First-principles data

[PBEsol on r2SCAN geometries] tetragonal TiAlN2 (I41/amd, #141), platinum diffusing by the vacancy mechanism, ordered-alloy cell, substitutional defect at N as a complex with a N monovacancy (remark: not checked against measurements): vacancy–solute binding energy, positive for attraction = 1.03 eV
[rev-vdW-DF2] I adatom on the Al-terminated (110) surface of γ-TiAl (remark: this method missed its lab check on binding energies): G_ads (harmonic), 10 Pa, 200 °C = -1.61 eV, G_ads (harmonic), 10 Pa, 300 °C = -1.41 eV, G_ads (harmonic), 10 Pa, 400 °C = -1.21 eV
[r2SCAN+rVV10] CaHfO3 (perovskite), (110)-oriented film under +2% biaxial strain, Pnma phase, pseudocubic axes with a ≤ b (remark: not checked against measurements): a = 3.970 Å, b-axis length = 3.970 Å, lattice constant c = 4.056 Å, V/f.u. = 63.86 Å³, average cation–anion–cation bond angle between linked octahedra = 146.5 degrees, largest departure of a unit-cell angle from 90° = 2.5 degrees
[ωB97M-V//r2SCAN+rVV10 with a CCSD(T) cluster correction] α-cristobalite SiO2(101) with 4.9 Q3 silanols (single Si-OH) per nm², reaction O-SiH(NMe2)2* + NH3 → O-SiH(NH2)(NMe2)* + HNMe2 (co-reactant's ligand exchange; following O-H* + SiH(NMe2)3 → O-SiH(NMe2)2* + HNMe2; the grafted Si is bonded to one O of the surface), cell cross-section 1.63 nm² parallel to the surface (remark: r2SCAN+rVV10 missed its lab check on barriers; a higher saddle may lie on the way; the saddle covers only a later part of the step; the saddle may be that of another motion): barrier height referenced to the adsorbed state = 0.69 eV, TS energy vs. separated reactants = 0.03 eV, reverse barrier from the adsorbed products = 0.55 eV, overall barrier height, largest energy difference between any state and a later, higher one, counting desorption = 0.89 eV
[ωB97M(2)//PBE0-D3(BJ)] gaseous Ni(triaz)2, triaz: 1,3-diisopropyltriazenido (remark: a ground state's spin is unsure): energy of the triplet above the singlet = 77.0 kJ/mol
[harmonic transition-state theory on rev-vdW-DF2] CH3CHC* ⟶ CH2CHC* + H* at the Si-terminated (011) facet of PtSi (lattice constants b < a < c) (remark: this method missed its lab check on barriers): base-10 logarithm of the per-site reverse rate constant in s⁻¹ at 300 °C and unit coverages = 2.4
[harmonic transition-state theory on RPBE//rev-vdW-DF2] dissociation IrO(Me-amd)* → IrO* + Me-amd* on the Ir(111) surface, Me-amd: N,N'-dimethylacetamidinate: log₁₀ of the forward rate constant kf (s⁻¹) at 200 °C = 11.4, log₁₀ of the forward rate constant kf (s⁻¹) at 300 °C = 11.7, log₁₀ of the forward rate constant kf (s⁻¹) at 400 °C = 11.8, base-10 logarithm of the per-site reverse rate constant in s⁻¹ at 300 °C and unit coverages = 5.3
[r2SCAN-D4//ωB97X-D3(BJ)] gaseous Co(O)H2, name: dihydridooxocobalt (remark: not checked against measurements; the double hybrid and the other functionals disagree; a species has a lower, rearranged form; the neutral has a lower form): EA_v = 1.64 eV
[RPBE-D3(0) on r2SCAN+rVV10 geometries] defect-free freestanding 1H-WS2 monolayer with one N atom on it, at the maximum of the minimum-energy path through the sheet (remark: bonds of the sheet break open): magnetic moment from the integrated net spin density = 1 μ_B
[scalar-relativistic CCSD(T)] Mg + Sb system (two neutral atoms in free space), lowest-energy state found, zero impact parameter, as a function of c.m. collision energy (remark: not checked against measurements): closest-approach distance at 1000 eV = 0.527 Å
[rev-vdW-DF2] otherwise clean GaN(10-10), band of the bend of NH bonded to three Ga (2 modes per cell) at the reacting site before the step H* + H* → H2(g) (at two bonded surface atoms (Ga-H and N-H)), cell covering 1.3 square nanometres (remark: not checked against measurements): out-of-plane IR intensity per cell = 5.8 km/mol
[LAK with a full core hole on r2SCAN geometries] amorphous In-Zn mixed oxide with a molar In-to-Zn ratio of 1:3, O atom (of a hydroxyl; neighbours Zn at 2.16 Å (which has 4 O), In at 2.25 Å (5 O), Zn at 2.26 Å (5 O); H at 0.974 Å; 0.97 Å from the defect) at interstitial H (charge +1; as a hydroxyl; nearest metals Zn at 2.2 Å, Zn at 2.3 Å, In at 2.7 Å, In at 2.8 Å and Zn at 2.9 Å) (remark: such values missed their lab check; a learned potential made the glass): oxygen K-edge absorption threshold shift ΔE relative to the same atom in the absence of the defect = 1.89 eV, O K-edge XAS centroid shift vs. the same atom in the defect-free structure = 0.69 eV
[r2SCAN meta-GGA] amorphous Ga-Zn oxide (Ga:Zn = 1:5), O atom (bonded to 4 Zn; 2.61 Å from the defect) at an O vacancy (charge 0; the missing O was bonded to 4 Zn; nearest metals Zn at 1.5 Å, Zn at 1.6 Å, Zn at 2.3 Å, Zn at 2.4 Å and Zn at 3.6 Å) (remark: such values missed their lab check; a learned potential made the glass): C_Q (e²qQ/h) of ¹⁷O = 1.99 MHz, EFG asymmetry parameter η = 0.75
[optB88-vdW//rev-vdW-DF2] the reaction Zn(C2H5)(hfac)* → Zn(C2H5)* + hfac* on Cu(111), hfac: hexafluoroacetylacetonate (remark: this method puts whole depositions too far uphill): ΔE_rxn (species adsorbed separately) = 0.35 eV
[RPBE on rescaled rev-vdW-DF2 geometries] atomic hydrogen incorporated interstitially just below the (100)-oriented Rh surface, 1.7 H nm⁻², minimum-energy site for 2.15 Å ≤ depth ≤ 4.3 Å (remark: the same calculation in rev-vdW-DF2 missed its lab check on pure metals): absorption energy of H relative to ½ H2(g) (negative = exothermic) = 0.36 eV, energy with respect to surface-adsorbed H = 0.73 eV
[r2SCAN on r2SCAN+rVV10 geometries] borophosphosilicate glass (Si28B6P4O75, B:P:Si = 3:2:14), reaction B-O + NH3 → B-NH2 + H-O of one molecule with one B-O bond, one typical scissile bond of 1.36 Å, first coordination shell of the attacked B: 3 O, of the leaving O: 1 B and 1 Si subtending 127° (remark: barely checked against measurements; the glass is a bond-switching model; probably about 0.2 eV too low, to judge by coupled cluster on molecules): E(TS) − E(free molecule) − E(empty glass) = 1.20 eV, Ea (from the molecule's lowest state next to the bond) = 1.76 eV
[r2SCAN-D4//ωB97X-D3(BJ)] gaseous Mo(acac)2, name: bis(acetylacetonato)molybdenum (remark: not checked against measurements; a ground state's spin is unsure): adiabatic EA with rearrangement of the anion = 0.71 eV, vertical photodetachment energy of the anion in its rearranged form = 1.48 eV
[DFT (PBEsol)] tetragonal (P42/nmc) HfO2 with Be on 3.12% of the cation sites and compensating vacancies on 1.56% of the O sites, clamped to the polar phase's (111) plane at 0% biaxial strain, in its own lowest orientation, one quasi-random Hf31BeO63 cell (remark: the same calculation in r2SCAN+rVV10 missed its lab check; the tetragonal cell is distorted, and is tetragonal only on average; linear only in small fields; the atoms moved further after the cell was relaxed, which leaves some stress): direction-averaged clamped-strain static permittivity = 48.6, out-of-plane static dielectric constant (constant strain, fourfold axis ~55° from the surface normal) = 60.0, lowest principal low-frequency permittivity at constant strain, electronic plus ionic = 20.8, intermediate principal value of the clamped static dielectric tensor = 48.9, maximum principal static dielectric constant, strain-clamped = 76.0
[r2SCAN+rVV10] unsupported (100) nanosheet comprising 8 cationic layers of m-Hf0.5Zr0.5O2 (P21/c), clean surfaces, Hf and Zr occupying alternate lattice planes (remark: this method missed its lab check): percent change in the distance between cation planes 1 and 2 with respect to the bulk (counting inward from each surface and averaging the two) = -2.1 %, percent change in the distance between cation planes 2 and 3 with respect to the bulk (counting inward from each surface and averaging the two) = 0.2 %, percent change in the distance between cation planes 3 and 4 with respect to the bulk (counting inward from each surface and averaging the two) = -0.1 %, percent change in the distance between cation planes 4 and 5 with respect to the bulk (counting inward from each surface and averaging the two) = 0.1 %
[scalar-relativistic CCSD(T)] Na + Mg system (two neutral atoms in free space), lowest state found, referenced to the free atoms (remark: not checked against measurements): V(r = 2.4 Å) = 0.714 eV, V(r = 2.6 Å) = 0.340 eV, V(r = 2.8 Å) = 0.119 eV, V(r = 3 Å) = 0.000 eV
[r2SCAN meta-GGA] amorphous form of InGaZnO4, Ga atom (bonded to 5 O; 3.29 Å from the defect) at interstitial H (charge +1; as a hydroxyl; nearest metals Zn at 2.2 Å, Zn at 2.4 Å, Zn at 2.7 Å, In at 2.7 Å and In at 2.9 Å) (remark: not checked against measurements; a learned potential made the glass; without the cell's charged background, about 0.2 eV higher per unit of positive charge; with the core hole its sign may differ): ΔEB(Ga 1s, initial state) with respect to the pristine-film Ga average = 0.34 eV, initial-state chemical shift of the Ga 1s XPS binding energy from the same atom's defect-free value = 0.03 eV
[HSE06 on r2SCAN geometries] amorphous form of In2O3, O atom (bonded to 3 In; 3.36 Å from the defect) at an O vacancy holding one H (charge +1; as H on metal; the missing O was bonded to 3 In; nearest metals In at 2.2 Å, In at 2.2 Å, In at 2.3 Å, In at 3.8 Å and In at 3.8 Å) (remark: such values missed their lab check; a learned potential made the glass): C_Q (e²qQ/h) of ¹⁷O = 5.44 MHz
[r2SCAN meta-GGA] polar orthorhombic (Pca21) ZrO2, (011) film at 0% biaxial strain, single domain, axis 1 the long one and 3 along the polarization as counted from fluorite (remark: not checked against measurements): out-of-plane d33,f of a substrate-clamped film = -1.95 pm/V
[HISS] V_O–F complex near the a-Al2O3/a-InGaZnO4 interface, in the amorphous Al2O3, 5.1 Å away from interface 1 (remark: one site in one model; a nearby site is lower; a lower state of another sort isn't counted; a lower structure may be missing; not checked against measurements): reaction energy of passivation with F2 as the atomic reservoir, EF at midgap of amorphous InGaZnO4 (negative if exothermic) = -4.31 eV, energy of reaction for passivation from HF with 1/2 H2 given off, Fermi energy at midgap of amorphous InGaZnO4 (negative = exothermic) = -1.27 eV
[PBE0-D3(BJ) on r2SCAN+rVV10 geometries] amorphous AlN, reaction Al-N + NH3 → Al-NH2 + H-N of one molecule with one Al-N bond, at one 1.86 Å bond picked for a low product, with the attacked Al bonded to 4 N, and the leaving N to 4 Al at angles of 94°, 101° and 139° to the bond (remark: not checked against measurements; a learned potential made the glass; other bonds change too; the search is unsure in glasses with a metal; includes a lasting rearrangement of the glass): pre-reaction complex (PRC) formation energy from the free gas molecule and the empty glass host = 0.28 eV
[HSE06-D3(BJ)//r2SCAN+rVV10] β-Si3N4(0001) with 6.0 × 10¹⁴ cm⁻² OH and 6.0 × 10¹⁴ cm⁻² NH, reaction O-H* + MoOF4 → O-MoOF3* + HF, cell footprint 1.50 nm² (remark: not checked against measurements; the slab has a lower form): ΔE, separated reactants → separated products = -0.44 eV
[PBE0-D3(BJ)//ωB97X-D3(BJ)] the gas-phase dissociative electron attachment e⁻ + MgCp2 → MgCp⁻ + Cp (remark: not checked against measurements): thermochemical threshold Eth(0 K) = 2.42 eV
[rev-vdW-DF2] Cu(dmap)2 adsorbed on Al-terminated θ-CuAl2(001) precovered with 1.6 dmap per nm², 1.83 nm² cell, dmap: 1-dimethylamino-2-propoxide (remark: the layer rearranges into a higher form than its reference, and a lower one may exist): longest intra-adsorbate C-N bond length = 1.49 Å, Cu-N bond length of the adsorbed species = 2.16 Å
[rev-vdW-DF2] Co(CH2CHCH2)_ads → Co_ads + CH2CHCH2_ads on Co/Si-terminated CoSi(100) (remark: this method missed its lab check; DFT didn't follow the whole path): reaction barrier measured from the adsorbed reactant = 1.18 eV
[PBE0-D3(BJ)] gaseous AlH3(NH3): central-atom-to-ligand Al-H distance = 1.601 Å, central-atom-to-ligand Al-N distance = 2.060 Å, IAO partial charge of the central Al atom = 0.54 e, atoms-in-molecules (AIM) charge of the central Al atom = 2.27 e
[HSE06 on r2SCAN geometries] amorphous In-Ga-Zn oxide (In:Ga:Zn = 3:2:1), O atom (bonded to 3 In and 1 Ga; 2.97 Å from the defect) at an O vacancy holding one H (charge +1; as H on metal; the missing O was bonded to 2 In and 2 Ga; nearest metals In at 2.0 Å, Ga at 2.3 Å, In at 2.3 Å, Ga at 2.4 Å and In at 2.9 Å) (remark: such values missed their lab check; a learned potential made the glass): C_Q (e²qQ/h) of ¹⁷O = 2.10 MHz
[HSE06 at r2SCAN's lattice] monoclinic HfO2 (P21/c, #14), S_O–Sr_Hf pair, charge +4, at a 3-fold site of O, C1 symmetry, local vibrational mode: the 3rd highest of 3, mainly a stretch of O-S (remark: its lab check passed, but had no case like this; may lie within the host's longitudinal optical band): harmonic wavenumber = 920 1/cm